First-principles data

1. Hf3NbAl2 [P-3m1], W substituting for Hf (11-fold site), 1 in 18: MS-B86bl near-Fermi-level density of states (DOS, window half-width ≈ 0.4 eV) 0.737 states/eV per atom
2. RhPt2 [I41/amd]: WC near-Fermi-level density of states (DOS, window half-width ≈ 0.4 eV) 1.618 states/eV per atom
3. PtNi₄Rh₃Ag [Cm]: DFT (PBEsol) volume per atom 12.8 Å^3/atom
4. PtCo₂Si₂ [P4/mbm], (100) surface plane, 9.9-Å-thick slab: r2SCAN meta-GGA vacuum work function 4.86 eV
5. ZnCdSi₂As₄ [I4̄], Ag incorporated on the Cd sublattice, on 1 of 5 sublattice sites: DFT (PBEsol) substitution energy E_sub 0.98 eV
6. ZnNi2Se4 [I41/amd], neutral Zn vacancy, 28-atom cell: r2SCAN meta-GGA near-Fermi-level density of states (DOS, window half-width ≈ 0.4 eV) 0.602 states/eV per atom
7. Ca2RhZn3 [R-3m], neutral Ca vacancy, 24-atom cell, from the pure elements: MS-B86bl (remark: doubtful: it includes the strain energy of another functional's geometry) E_f 0.93 eV
8. α-tellurium dioxide [P4₁2₁2], Mn incorporated on the Te sublattice, on 1 of 16 sublattice sites: r2SCAN meta-GGA lattice parameter a 4.831 angstrom, unit-cell edge length c 7.641 angstrom, average distance from the dopant site to its 4 nearest neighbors 1.792 angstrom, ΔV_atom/V_atom -1.399 %
9. Ca2NbN3 [C2/c], (100) surface, 9.2 Å film: r2SCAN meta-GGA surface energy per unit area 1.33 J/m²
10. CrBaS₂ [P4/nmm]: DFT (PBEsol) largest local spin magnetic moment μ_spin 3.039 Bohr magnetons
11. CaLa3In8 [R3m]: BLYP near-Fermi-level density of states (DOS, window half-width ≈ 0.4 eV) 0.646 states/eV per atom
12. ZnCd₂Mg₃S₆ [P3m1]: MS-B86bl calculated largest energy gap near the Fermi level 2.184 eV, calculated energy gap between occupied and unoccupied states 2.184 eV
13. V₃Ag₂S₆Se [P6̄2m], (101̄0) surface plane, 4.7-Å-thick slab: HSE06 hybrid DFT (remark: doubtful) vacuum work function 5.42 eV
14. InGa5S6 [P3m1], Pb substituting for In, 1 in 4: DFT-LDA (remark: doubtful: the moment doesn't fit the electron count, so bands are partly filled on this k-mesh) calculated largest energy gap near the Fermi level 0.320 eV, calculated energy gap between occupied and unoccupied states 0.000 eV
15. Ga₄Ni₃RhY₂ [C222], Co incorporated on the Ni sublattice (4-fold site), on 1 of 9 sublattice sites: DFT-LDA (remark: doubtful: it includes the strain energy of another functional's geometry) substitution energy E_sub 0.33 eV
16. AgPd₃Hf₂ [P4mm], neutral vacant Ag site, 24-atom host supercell, chemical potentials taken from the elemental phases: DFT (PBEsol) E_f 1.77 eV